Relaxed structures from a DFT study of Al on Si's site near the interface of SiO2 on the polar faces of Al0.25Ga0.75N

They can include metastable forms and reference structures, such as a clean host or a free molecule. Learned potentials proposed many of the starting structures, and made any amorphous part.

A periodic cell (Al21Ga59H6N75O73Si32, charge +1), relaxed in r2SCAN:
266
Lattice="11.4786 0 0 -0.4415 11.4701 0 0.8757 -0.6175 24.9292" pbc="T T T"
N 8.542 7.183 0.489
N 2.29 8.784 0.643
N 4.617 11.002 0.568
N 9.407 4.114 0.675
N 6.255 4.905 0.749
N 0.162 6.41 0.725
N 5.411 7.867 0.676
N 7.226 1.873 0.846
N 1.038 3.349 0.848
N 3.263 5.709 0.775
N 7.778 10.282 0.849
N 1.893 0.368 0.883
N 10.391 1.081 0.936
N 10.78 9.536 0.863
N 4.147 2.674 0.971
Ga 8.055 5.4 1.24
Ga 4.113 9.22 1.229
Ga 6.777 0.046 1.325
Ga 3.763 0.809 1.305
Ga 11.156 4.656 1.335
Ga 10.308 7.694 1.254
Ga 7.171 8.461 1.281
Al 1.074 10.027 1.329
Ga 9.022 2.346 1.39
Ga 2.787 3.939 1.44
Al 5.02 6.173 1.396
Ga 1.895 7.025 1.375
Al 9.488 10.803 1.434
Al 0.613 1.609 1.459
Ga 5.931 3.167 1.47
N 8.049 5.43 3.239
N 10.288 7.701 3.237
N 6.779 0.067 3.291
N 3.737 0.832 3.291
N 0.634 1.621 3.329
N 8.985 2.377 3.343
N 11.177 4.667 3.291
N 5.008 6.19 3.303
N 1.966 6.982 3.337
N 7.164 8.457 3.258
N 4.121 9.202 3.263
N 1.1 9.971 3.255
N 9.448 10.767 3.315
N 5.927 3.188 3.397
N 2.813 3.973 3.375
Ga 1.963 0.31 3.89
Ga 10.332 1.094 3.926
Ga 4.14 2.631 3.936
Ga 9.397 4.183 3.917
Al 6.33 4.955 3.918
Al 3.271 5.72 3.936
Ga 0.16 6.455 3.907
Ga 8.52 7.206 3.89
Al 5.432 7.965 3.877
Al 2.394 8.747 3.907
Ga 10.789 9.483 3.882
Ga 7.661 10.246 3.904
Ga 4.583 10.994 3.92
Ga 7.215 1.849 3.953
Ga 1.04 3.411 3.951
N 1.946 0.331 5.842
N 6.338 4.955 5.821
N 3.242 5.737 5.838
N 5.425 8.007 5.797
N 2.41 8.726 5.841
N 10.778 9.499 5.835
N 10.326 1.095 5.87
N 7.201 1.822 5.9
N 4.127 2.635 5.886
N 1.001 3.429 5.889
N 9.45 4.196 5.875
N 0.187 6.434 5.88
N 8.531 7.23 5.856
N 7.629 10.292 5.876
N 4.608 10.996 5.896
Al 1.936 6.968 6.433
Al 6.772 0.071 6.483
Ga 3.713 0.829 6.482
Ga 0.623 1.608 6.478
Ga 8.986 2.38 6.454
Ga 5.908 3.171 6.486
Ga 2.793 3.939 6.459
Al 11.189 4.679 6.462
Ga 8.088 5.446 6.515
Ga 5.023 6.23 6.509
Ga 10.307 7.729 6.468
Ga 7.182 8.491 6.499
Al 4.152 9.241 6.458
Ga 1.064 10.02 6.464
Ga 9.433 10.765 6.452
N 1.936 6.949 8.342
N 6.772 0.096 8.385
N 3.681 0.877 8.443
N 0.655 1.569 8.427
N 8.986 2.375 8.38
N 5.874 3.216 8.447
N 2.817 3.906 8.402
N 11.19 4.657 8.352
N 10.283 7.765 8.424
N 4.189 9.222 8.377
N 1.072 10.086 8.435
N 9.447 10.759 8.396
N 8.045 5.434 8.476
N 5.07 6.234 8.51
N 7.144 8.471 8.474
Al 4.127 2.664 8.945
Ga 0.128 6.454 8.944
Ga 2.39 8.753 8.923
Ga 10.318 1.092 8.983
Ga 7.216 1.898 9.026
Ga 1.042 3.379 9.042
Ga 9.424 4.154 9.025
Ga 3.285 5.673 9.037
Ga 7.668 10.273 9.012
Ga 4.57 11.033 9.03
Al 1.966 0.36 9.055
Al 6.327 4.94 9.139
Ga 8.523 7.23 9.107
Ga 10.79 9.532 9.087
Al 5.429 7.998 9.159
N 4.088 2.727 10.787
N 10.305 1.114 10.888
N 9.442 4.098 10.94
N 0.153 6.492 10.875
N 2.368 8.682 10.857
N 7.703 10.286 10.93
N 1.996 0.387 11.006
N 7.263 1.911 10.976
N 0.994 3.307 10.993
N 3.209 5.715 11.03
N 4.539 11.02 11.023
N 6.322 4.927 11.105
N 8.54 7.242 11.055
N 10.836 9.579 11.101
Al 1.883 6.952 11.187
N 5.35 8.074 11.153
Ga 6.796 0.11 11.526
Ga 3.807 0.995 11.507
Ga 11.204 4.672 11.531
Al 0.556 1.532 11.572
Al 9.023 2.361 11.571
Ga 5.83 3.079 11.588
Ga 1.197 10.05 11.602
Ga 9.435 10.83 11.569
Ga 2.756 3.89 11.653
Ga 8.157 5.403 11.67
Ga 10.332 7.737 11.734
Ga 7.217 8.539 11.699
Al 3.949 9.332 11.662
Ga 4.98 6.215 11.817
O 5.1 1.994 13.033
O 2.662 9.753 13.097
O 11.717 0.941 13.186
H 2.771 3.776 13.18
O 6.951 -0.065 13.293
O 9.321 2.136 13.262
O 11.399 5.161 13.263
H 10.501 7.861 13.265
O 8.71 5.255 13.38
O 7.539 8.915 13.462
O 4.998 6.057 13.642
O 9.09 11.04 13.752
Si 10.305 1.084 13.977
Si 7.502 10.409 14.054
Si 10.099 5.249 14.201
Si 5.229 2.306 14.642
O 3.302 7.733 14.641
Si 2.994 9.31 14.68
O 6.402 3.449 14.77
O 4.365 10.113 14.891
Si 4.155 6.383 14.982
O 3.747 2.748 15.12
O 10.177 4.016 15.229
O 3.002 5.258 15.243
O 10.1 6.574 15.17
O 10.646 1.473 15.505
O 5.647 1.059 15.562
O 6.902 10.472 15.564
O 1.176 3.255 15.681
Si 2.709 3.771 15.82
O 1.844 9.582 15.779
Si 5.364 10.953 15.848
O 7.769 5.6 15.891
Si 11.093 2.968 16.021
Si 7.141 4.086 16.079
Si 8.946 6.69 16.293
O 5.057 6.593 16.353
O 8.608 8.282 16.498
O 10.866 9.698 16.604
O 8.161 3.021 16.743
Si 0.912 9.419 17.115
O 5.948 4.284 17.162
Si 9.431 9.421 17.331
O 4.851 10.623 17.333
O 3.019 3.791 17.384
O 10.653 3.091 17.582
O 8.568 10.769 17.613
Si 5.604 5.777 17.688
O 9.477 6.215 17.748
O 1.001 7.94 17.819
Si 9.096 2.985 18.083
O 1.382 10.537 18.208
O 6.937 6.294 18.514
Si 3.12 4.64 18.736
O 4.399 5.643 18.748
O 9.84 8.926 18.823
Si 5.342 -0.348 18.87
Si 8.447 0.078 18.946
O 8.934 1.606 18.883
O 1.815 5.583 18.892
Si 8.456 5.8 18.942
O 6.865 0.066 19.118
O 4.44 0.99 19.072
O 8.602 4.186 19.066
Si 1.365 7.108 19.186
Si 1.618 -0.354 19.725
O 3.313 3.479 19.832
O 2.612 7.892 19.845
O 4.437 9.853 19.777
O 2.017 1.202 19.886
Si 3.487 1.888 20.049
O 11.121 10.902 20.146
O 11.61 6.951 20.243
Si 9.899 9.855 20.162
O 8.582 10.77 20.25
O 8.956 6.486 20.316
Si 3.24 9.162 20.622
O 2.088 10.29 20.777
Si 10.235 7.159 21.06
O 10.026 8.746 21.309
O 4.158 1.851 21.51
O 5.912 -0.059 22.128
O 3.668 8.624 22.088
Si 5.17 1.275 22.606
O 10.244 6.541 22.598
O 6.023 8.563 22.972
O 6.117 2.381 23.317
O 8.808 3.879 23.296
O 11.488 4.231 23.28
O 5.519 5.047 23.324
O 7.621 6.101 23.335
O 1.594 7.272 23.254
O 1.603 0.652 23.434
O 10.318 1.82 23.384
O 2.74 4.575 23.39
Si 2.935 8.148 23.548
O 8.603 8.316 23.529
Ga 5.979 10.301 23.461
O 10.325 10.258 23.646
O 7.722 10.862 23.575
Ga 7.046 4.009 23.695
Ga 1.171 5.542 23.674
Si 9.042 6.77 23.673
O 4.149 6.886 23.66
Al 6.076 6.963 23.657
O 2.311 9.705 23.737
O 4.165 0.636 23.775
Si 10.238 3.367 23.779
Ga 11.354 0.476 23.882
Si 4.047 5.252 23.949
Si 2.805 -0.189 24.046
Si 8.834 9.82 24.013
H 8.093 1.243 24.75
H 1.96 2.74 24.752
H 11.635 8.982 24.767
H 5.121 2.131 24.886

A periodic cell (Al21Ga59H6N75O73Si32, charge +1), relaxed in r2SCAN:
266
Lattice="11.4786 0 0 -0.4415 11.4701 0 0.8757 -0.6175 24.9292" pbc="T T T"
N 8.614 7.18 0.49
N 4.658 11.026 0.605
N 9.439 4.107 0.668
N 6.265 4.936 0.737
N 0.21 6.431 0.713
N 5.495 7.89 0.72
N 7.269 1.888 0.834
N 1.082 3.352 0.825
N 3.282 5.747 0.817
N 1.931 0.342 0.86
N 10.442 1.072 0.916
N 10.844 9.537 0.879
N 7.825 10.276 0.866
N 4.185 2.679 0.965
Ga 8.088 5.391 1.237
N 2.405 8.778 1.227
Ga 6.827 0.064 1.328
Ga 3.804 0.819 1.321
Ga 11.187 4.663 1.321
Ga 10.359 7.691 1.286
Ga 7.258 8.463 1.326
Ga 4.258 9.263 1.295
Al 0.655 1.61 1.444
Ga 9.072 2.343 1.387
Ga 2.83 3.945 1.438
Al 5.051 6.195 1.419
Al 1.086 10.066 1.42
Al 9.53 10.807 1.443
Ga 5.97 3.183 1.456
Ga 1.896 6.95 1.509
N 8.083 5.428 3.233
N 6.822 0.073 3.295
N 3.771 0.838 3.303
N 0.678 1.622 3.314
N 9.027 2.37 3.335
N 11.211 4.663 3.279
N 5.042 6.193 3.324
N 10.327 7.696 3.258
N 7.215 8.455 3.286
N 4.184 9.21 3.347
N 1.129 9.982 3.33
N 9.49 10.766 3.32
N 5.966 3.193 3.386
N 2.851 3.972 3.374
N 1.985 6.951 3.446
Ga 2.004 0.343 3.929
Ga 10.374 1.097 3.934
Ga 4.182 2.641 3.944
Ga 9.432 4.176 3.919
Al 6.369 4.952 3.928
Ga 8.558 7.193 3.917
Al 5.493 7.95 3.92
Al 2.434 8.736 3.945
Ga 10.796 9.474 3.924
Ga 7.7 10.254 3.925
Ga 7.258 1.857 3.958
Ga 1.071 3.414 3.956
Al 3.317 5.7 3.981
Ga 0.169 6.431 3.96
Ga 4.633 11.024 3.95
N 6.373 4.951 5.826
N 5.465 8 5.824
N 1.979 0.329 5.865
N 10.362 1.093 5.872
N 7.233 1.821 5.901
N 4.16 2.632 5.891
N 1.032 3.424 5.891
N 9.483 4.191 5.873
N 3.282 5.724 5.869
N 0.21 6.422 5.914
N 8.566 7.222 5.871
N 2.446 8.72 5.868
N 10.81 9.491 5.861
N 7.665 10.292 5.888
N 4.643 10.997 5.914
Al 6.813 0.074 6.499
Ga 3.747 0.83 6.503
Ga 0.648 1.61 6.501
Ga 9.02 2.378 6.464
Ga 5.943 3.167 6.499
Ga 2.819 3.927 6.482
Al 11.215 4.665 6.486
Ga 8.123 5.437 6.533
Ga 5.062 6.219 6.536
Al 1.967 6.957 6.453
Ga 10.335 7.721 6.502
Ga 7.224 8.489 6.522
Al 4.188 9.237 6.478
Ga 1.097 10.014 6.491
Ga 9.466 10.769 6.474
N 6.8 0.093 8.395
N 0.682 1.564 8.443
N 9.014 2.369 8.386
N 2.84 3.898 8.415
N 11.216 4.646 8.368
N 1.962 6.939 8.353
N 10.313 7.758 8.444
N 4.219 9.218 8.388
N 9.477 10.754 8.409
N 3.707 0.873 8.454
N 5.901 3.213 8.455
N 8.071 5.426 8.488
N 5.098 6.229 8.524
N 7.174 8.465 8.486
N 1.1 10.083 8.451
Ga 2.418 8.744 8.93
Ga 10.341 1.089 9
Ga 7.244 1.895 9.034
Al 4.153 2.662 8.956
Ga 9.448 4.146 9.043
Ga 0.153 6.443 8.966
Ga 7.697 10.268 9.022
Ga 4.597 11.028 9.042
Al 1.991 0.356 9.077
Ga 1.064 3.374 9.068
Ga 3.311 5.667 9.05
Ga 8.55 7.221 9.124
Ga 10.815 9.526 9.108
Al 6.354 4.936 9.154
Al 5.459 7.993 9.171
N 4.109 2.72 10.79
N 10.328 1.107 10.903
N 0.181 6.478 10.892
N 2.393 8.671 10.855
N 7.727 10.279 10.936
N 2.018 0.381 11.024
N 7.284 1.906 10.982
N 1.014 3.299 11.018
N 9.46 4.092 10.954
N 3.233 5.709 11.036
N 4.557 11.014 11.026
N 6.336 4.925 11.118
N 8.568 7.23 11.066
N 10.86 9.568 11.11
Al 1.906 6.944 11.194
N 5.373 8.068 11.157
Ga 6.82 0.102 11.521
Ga 3.832 0.993 11.525
Al 0.575 1.523 11.595
Al 9.045 2.356 11.579
Ga 5.851 3.073 11.586
Ga 11.22 4.665 11.556
Ga 1.218 10.036 11.609
Ga 9.461 10.822 11.575
Ga 2.779 3.884 11.66
Ga 8.179 5.394 11.678
Ga 7.245 8.527 11.696
Al 3.971 9.323 11.656
Ga 4.996 6.213 11.831
Ga 10.36 7.728 11.759
O 5.1 1.977 13.024
O 2.655 9.729 13.083
O 11.722 0.935 13.209
H 2.815 3.784 13.184
O 6.942 -0.089 13.288
O 9.321 2.125 13.271
O 11.378 5.164 13.288
H 10.546 7.853 13.281
O 8.682 5.241 13.398
O 7.556 8.893 13.46
O 4.963 6.1 13.661
O 9.088 11.03 13.755
Si 10.303 1.073 13.988
Si 7.503 10.388 14.04
Si 10.07 5.249 14.216
Si 5.209 2.299 14.629
O 3.242 7.732 14.716
Si 2.94 9.309 14.676
O 6.363 3.456 14.773
O 4.31 10.116 14.892
Si 4.116 6.384 15.008
O 3.716 2.713 15.096
O 10.149 4.015 15.245
O 2.983 5.234 15.249
O 10.048 6.576 15.184
O 5.653 1.056 15.538
O 10.624 1.465 15.52
O 6.876 10.438 15.54
O 1.149 3.243 15.681
O 1.726 9.619 15.697
Si 2.688 3.74 15.807
Si 5.35 10.948 15.809
O 7.712 5.593 15.902
Si 11.066 2.964 16.026
Si 7.101 4.077 16.09
Si 8.885 6.686 16.292
O 5.008 6.572 16.389
O 8.505 8.268 16.497
O 10.705 9.762 16.509
O 8.129 3.014 16.751
Si 0.746 9.421 16.993
O 5.909 4.258 17.18
Si 9.308 9.442 17.294
O 4.848 10.65 17.302
O 3.021 3.728 17.369
O 10.628 3.089 17.59
O 0.75 7.892 17.594
O 8.429 10.772 17.612
Si 5.546 5.742 17.717
O 9.415 6.216 17.751
Si 9.071 2.98 18.086
O 1.221 10.491 18.138
O 6.874 6.262 18.553
Si 3.029 4.613 18.7
O 1.713 5.566 18.728
Si 5.279 -0.261 18.81
O 4.329 5.588 18.769
O 9.769 8.955 18.777
O 8.924 1.6 18.892
Si 8.407 5.785 18.946
Si 1.242 7.1 18.941
Si 8.36 0.1 18.951
O 4.35 1.061 18.974
O 6.779 0.179 19.133
O 8.57 4.175 19.074
O 2.558 7.954 19.338
Si 1.494 -0.397 19.658
O 4.356 9.941 19.707
O 3.131 3.473 19.837
O 1.95 1.136 19.855
Si 3.388 1.883 20.008
O 11.591 7.013 20.128
Si 9.803 9.863 20.13
O 11.001 10.937 20.117
O 8.464 10.745 20.24
O 8.94 6.474 20.309
Si 3.125 9.1 20.307
O 1.942 10.152 20.657
Si 10.233 7.174 20.999
O 9.97 8.749 21.27
O 4.09 1.802 21.454
O 3.496 8.319 21.666
O 6.006 0.087 22.18
O 10.274 6.56 22.543
Si 5.139 1.366 22.584
O 1.354 7.336 23.049
O 5.844 8.582 23.046
Si 2.761 8.104 23.066
O 1.639 0.378 23.333
O 5.933 2.626 23.252
O 8.773 3.744 23.324
O 11.458 4.277 23.285
O 7.724 6.047 23.343
O 10.451 1.812 23.357
O 2.761 4.733 23.367
O 5.469 5.444 23.39
Ga 5.995 10.311 23.422
Ga 1.129 5.603 23.642
O 8.571 8.277 23.562
O 10.344 10.197 23.648
O 7.747 10.838 23.601
Ga 7.024 4.131 23.677
Si 9.134 6.763 23.673
Al 6.309 7.098 23.706
O 4.173 0.667 23.764
Si 10.249 3.342 23.77
O 2.651 9.578 23.775
Ga 11.401 0.416 23.865
Si 2.895 -0.281 24.026
Si 3.985 5.478 24.029
O 3.736 7.135 24.003
Si 8.851 9.792 24.028
H 8.147 1.256 24.738
H 2.009 2.762 24.73
H 11.688 8.978 24.783
H 5.137 2.154 24.878

A periodic cell (Al21Ga59H6N75O73Si32, net moment 1 μB), relaxed in r2SCAN:
266
Lattice="11.4786 0 0 -0.4415 11.4701 0 0.8757 -0.6175 24.9292" pbc="T T T"
N 8.611 7.186 0.494
N 4.656 11.024 0.604
N 9.438 4.113 0.667
N 6.266 4.936 0.743
N 0.209 6.433 0.711
N 5.488 7.889 0.716
N 7.268 1.891 0.839
N 1.082 3.351 0.828
N 3.285 5.741 0.808
N 1.928 0.332 0.856
N 10.441 1.078 0.92
N 10.84 9.544 0.883
N 7.821 10.284 0.87
N 4.182 2.675 0.971
Ga 8.087 5.398 1.24
N 2.392 8.784 1.188
Ga 6.819 0.067 1.334
Ga 3.8 0.812 1.33
Ga 11.189 4.667 1.324
Ga 10.36 7.698 1.288
Ga 7.248 8.468 1.325
Ga 4.248 9.262 1.315
Al 0.659 1.607 1.447
Ga 9.07 2.349 1.391
Ga 2.83 3.947 1.442
Al 5.049 6.199 1.421
Al 9.527 10.811 1.448
Ga 5.966 3.185 1.461
Ga 1.903 6.96 1.494
Al 1.083 10.061 1.45
N 8.081 5.436 3.236
N 6.817 0.081 3.3
N 3.765 0.84 3.308
N 0.676 1.629 3.316
N 9.024 2.38 3.338
N 11.209 4.672 3.28
N 5.039 6.201 3.326
N 10.326 7.706 3.26
N 7.211 8.462 3.288
N 4.186 9.217 3.341
N 1.117 9.996 3.341
N 9.484 10.774 3.325
N 5.961 3.199 3.391
N 2.848 3.979 3.377
N 1.987 6.961 3.432
Ga 1.995 0.341 3.939
Ga 10.371 1.105 3.937
Ga 4.176 2.642 3.948
Ga 9.431 4.186 3.922
Al 6.364 4.961 3.93
Ga 8.557 7.204 3.917
Al 5.482 7.966 3.924
Al 2.433 8.751 3.944
Ga 10.801 9.488 3.933
Ga 7.695 10.262 3.927
Ga 7.254 1.862 3.962
Ga 1.068 3.42 3.957
Al 3.31 5.713 3.98
Ga 0.175 6.444 3.958
Ga 4.626 11.018 3.956
N 6.37 4.958 5.83
N 5.462 8.006 5.83
N 1.975 0.344 5.872
N 10.358 1.102 5.875
N 7.23 1.83 5.905
N 4.157 2.641 5.895
N 1.028 3.434 5.892
N 9.479 4.2 5.876
N 3.279 5.733 5.87
N 0.207 6.431 5.913
N 8.562 7.23 5.873
N 2.442 8.729 5.87
N 10.801 9.5 5.868
N 7.658 10.3 5.891
N 4.639 11.007 5.921
Al 6.805 0.082 6.502
Ga 3.742 0.838 6.507
Ga 0.647 1.619 6.504
Ga 9.017 2.387 6.466
Ga 5.938 3.176 6.502
Ga 2.816 3.938 6.483
Al 11.213 4.676 6.488
Ga 8.119 5.447 6.536
Ga 5.058 6.228 6.538
Al 1.963 6.966 6.453
Ga 10.331 7.73 6.504
Ga 7.219 8.496 6.524
Al 4.185 9.246 6.477
Ga 1.091 10.026 6.487
Ga 9.461 10.777 6.477
N 6.796 0.103 8.399
N 0.676 1.574 8.446
N 9.009 2.379 8.389
N 2.836 3.906 8.418
N 11.211 4.653 8.37
N 1.958 6.947 8.354
N 10.307 7.764 8.445
N 4.216 9.226 8.39
N 1.096 10.091 8.45
N 9.47 10.765 8.412
N 3.702 0.882 8.461
N 5.896 3.222 8.46
N 8.067 5.434 8.492
N 5.096 6.236 8.528
N 7.171 8.474 8.489
Ga 2.413 8.752 8.924
Ga 10.337 1.099 9
Ga 7.24 1.905 9.037
Al 4.147 2.671 8.961
Ga 9.445 4.156 9.048
Ga 0.146 6.451 8.968
Ga 7.691 10.277 9.022
Ga 4.593 11.037 9.04
Al 1.984 0.364 9.072
Ga 1.059 3.384 9.074
Ga 3.307 5.674 9.052
Ga 8.547 7.231 9.131
Ga 10.809 9.533 9.101
Al 6.351 4.945 9.159
Al 5.456 8.001 9.17
N 4.108 2.728 10.795
N 10.323 1.118 10.905
N 0.179 6.482 10.893
N 2.388 8.679 10.851
N 7.721 10.287 10.939
N 2.01 0.386 11.023
N 7.281 1.914 10.985
N 1.015 3.307 11.021
N 9.456 4.101 10.96
N 3.231 5.717 11.039
N 4.554 11.02 11.029
N 6.334 4.935 11.125
N 8.564 7.237 11.069
N 10.854 9.575 11.1
Al 1.902 6.95 11.186
N 5.37 8.076 11.159
Ga 6.816 0.112 11.522
Ga 3.822 0.998 11.505
Al 0.571 1.534 11.595
Al 9.041 2.366 11.581
Ga 5.846 3.083 11.588
Ga 11.22 4.673 11.558
Ga 1.207 10.039 11.593
Ga 9.46 10.828 11.557
Ga 2.776 3.892 11.676
Ga 8.18 5.405 11.685
Ga 7.244 8.533 11.696
Al 3.966 9.328 11.653
Ga 4.992 6.221 11.831
Ga 10.358 7.736 11.768
O 5.113 2.002 13.036
O 2.66 9.718 13.085
O 11.721 0.949 13.211
H 2.831 3.804 13.195
O 6.942 -0.081 13.291
O 9.316 2.132 13.275
O 11.38 5.169 13.294
H 10.56 7.863 13.281
O 8.681 5.262 13.408
O 7.552 8.9 13.463
O 4.959 6.127 13.668
O 9.087 11.038 13.768
Si 10.301 1.081 13.988
Si 7.505 10.396 14.038
Si 10.071 5.263 14.217
Si 5.221 2.32 14.637
Si 2.942 9.325 14.682
O 6.368 3.482 14.788
O 3.254 7.754 14.765
O 4.299 10.155 14.899
Si 4.126 6.399 15.022
O 3.729 2.723 15.12
O 10.151 4.026 15.248
O 10.057 6.583 15.198
O 2.994 5.249 15.268
O 5.678 1.08 15.546
O 10.627 1.477 15.521
O 6.877 10.442 15.54
O 1.156 3.255 15.684
O 1.718 9.639 15.694
Si 2.695 3.751 15.814
Si 5.357 10.97 15.808
O 7.718 5.605 15.924
Si 11.071 2.976 16.023
Si 7.109 4.09 16.105
Si 8.896 6.697 16.301
O 5.025 6.576 16.402
O 8.507 8.278 16.507
O 10.699 9.783 16.512
O 8.137 3.024 16.761
Si 0.741 9.439 16.99
O 5.922 4.263 17.203
Si 9.305 9.457 17.299
O 4.863 10.672 17.304
O 3.018 3.739 17.379
O 10.639 3.098 17.591
O 0.739 7.908 17.59
O 8.422 10.784 17.618
Si 5.555 5.749 17.732
O 9.424 6.232 17.763
Si 9.084 2.992 18.092
O 1.218 10.509 18.134
O 6.881 6.27 18.572
Si 3.03 4.627 18.708
O 1.716 5.584 18.73
Si 5.284 -0.236 18.81
O 4.333 5.598 18.779
O 9.77 8.973 18.781
O 8.937 1.613 18.899
Si 1.243 7.12 18.936
Si 8.362 0.115 18.959
O 4.354 1.086 18.966
Si 8.418 5.799 18.957
O 6.783 0.206 19.144
O 8.586 4.187 19.081
O 2.563 7.98 19.307
Si 1.497 -0.384 19.658
O 4.354 9.966 19.7
O 3.129 3.488 19.847
O 1.96 1.146 19.858
Si 3.396 1.898 20.013
O 11.599 7.033 20.13
Si 9.808 9.879 20.134
O 11.001 10.958 20.112
O 8.467 10.758 20.246
O 8.951 6.49 20.317
Si 3.128 9.112 20.295
O 1.94 10.155 20.649
Si 10.243 7.189 21.011
O 9.984 8.767 21.272
O 4.108 1.811 21.451
O 3.504 8.31 21.633
O 5.987 0.063 22.184
Si 5.143 1.353 22.592
O 10.277 6.574 22.55
O 1.38 7.328 23.039
Si 2.795 8.087 23.049
O 5.86 8.577 23.035
O 1.639 0.348 23.326
O 5.952 2.601 23.259
O 8.772 3.743 23.32
O 11.45 4.293 23.277
O 7.722 6.06 23.347
O 10.47 1.824 23.351
O 2.758 4.698 23.375
O 5.484 5.397 23.381
Ga 5.99 10.298 23.44
Ga 1.14 5.601 23.649
O 8.59 8.293 23.562
O 10.339 10.213 23.647
O 7.742 10.849 23.603
Ga 7.025 4.125 23.684
Si 9.13 6.777 23.679
Al 6.28 7.087 23.708
O 2.692 9.571 23.742
O 4.16 0.677 23.765
Si 10.251 3.35 23.769
Ga 11.408 0.424 23.874
O 3.775 7.093 23.934
Si 2.901 -0.3 24.024
Si 3.993 5.449 24.013
Si 8.848 9.806 24.033
H 8.141 1.256 24.743
H 2.014 2.766 24.733
H 11.691 8.99 24.788
H 5.134 2.146 24.884
